{"compound": "bare zinc-blende ZnS(110)", "system": "etch step F2(g) → F (on 1 S) + F (on 1 Zn) (F2 breaking its F-F bond), 1.22 nm² cell", "method": "r²SCAN+rVV10", "zero-point contribution to the reaction energy, referenced to the separated reactants and taken to the product [eV]": 0.03}
{"compound": "amorphous InGaZnO_x (In/Ga/Zn molar ratio 1/1/2)", "system": "O atom (bonded to 2 Ga and 2 Zn; 3.74 Å from the defect) at interstitial H (charge -1; as a hydroxyl; nearest metals Ga at 2.3 Å, Zn at 2.4 Å, In at 3.0 Å, Ga at 3.1 Å and In at 3.1 Å)", "method": "r2SCAN", "remark": "such values missed their lab check; a learned potential made the glass; it may ionize in a larger cell; metals trap two of the electrons, and in HSE06 such forms are almost never as stable as charge +1", "oxygen-17 quadrupolar coupling C_Q [MHz]": 3.17, "EFG asymmetry parameter η": 0.80}
{"compound": "In at the Mo(110)/TiN(111) coincidence interface with Ti-terminated TiN", "system": "most stable site, one solute atom per 0.98 nm², matched at 14:13 surface cells, rotated by 0.8°, TiN strained by 0.2% and -2.7%", "method": "r2SCAN", "remark": "an idealized interface, with no sites tried inside the TiN", "minimum In-Ti distance from the solute [angstrom]": 2.75, "minimum In-Mo distance from the solute [angstrom]": 2.80, "minimum In-N distance from the solute [angstrom]": 3.75, "Bader charge on the In solute atom [e]": -0.48, "m_Hirshfeld of the In solute [μB]": 0.00, "V_Vor(In solute) [Å³]": 17.1}
{"compound": "α-cristobalite SiO2(101) surface with 4.9 single silanol groups/nm²", "system": "reaction O-AlMe2* + H2O2 → O-AlMe(OOH)* + CH4 (co-reactant's ligand exchange; following O-H* + AlMe3 → O-AlMe2* + CH4; the grafted Al is bonded to one O and one OH of the surface), 1.63 nm² cell", "method": "transition-state theory on r²SCAN+rVV10", "remark": "this method missed its lab check on barriers", "log10 of the number of barrier crossings per second per free site from the gas at 1 Torr and 200 °C": 4.1, "log10 of the number of barrier crossings per second per free site from the gas at 1 Torr and 300 °C": 3.7, "log10 of the number of barrier crossings per second per free site from the gas at 1 Torr and 400 °C": 3.4, "log10 surface reaction rate constant (s⁻¹, from the adsorbed state, 100 °C)": 4.2, "log10 surface reaction rate constant (s⁻¹, from the adsorbed state, 200 °C)": 5.9, "log10 surface reaction rate constant (s⁻¹, from the adsorbed state, 300 °C)": 7.0}